Zn₂InGaO₅ (No. 160); r2SCAN; E_form: -1.8 eV/atom